{"compound": "OH-terminated amorphous HfO2 (6.7 OH nm⁻²)", "system": "reaction Hf(NMe2)4 → HfC8H24N4(H)* (in which the surface's O-H bond parts, with what it took from the surface in brackets; Hf(NMe2)4 = tetrakis(dimethylamido)hafnium) at a full inhibitor layer of chlorotrimethylsilane (bound by SiMe3Cl + H* → SiC3H9* + HCl; 2.5 per nm²), less one molecule per cell,, 1.19 nm² periodic slab model", "method": "rev-vdW-DF2//r2SCAN+rVV10", "remark": "not checked against measurements; one patch of a glass that a learned potential made", "transition-state level, with the zero of energy at the separated reactants [eV]": -0.65, "reaction barrier from the adsorbed state [eV]": 0.26, "TS energy on the inhibited surface relative to that on the uninhibited surface, each at its best site [eV]": 1.22}